Calculated properties

formula; space group; system; method; a_iso(¹¹B) [MHz]; b(¹¹B) (A∥ = a + 2b) [MHz]; nuclear quadrupole coupling constant of ¹¹B [MHz]; spin density integrated over the atom's Voronoi cell [electrons]
h-BN; P63/mmc, #194; Be_B-Be_B associate, at the measured lattice, charge -1, spin 1/2, about C2 symmetry, nucleus: B with 3 N at 1.42 to 1.45 Å, 3.13 Å from the atom with the most spin; DD-PBE0 on HSE06 geometries; -0.73; -0.49; 3.87; 0.003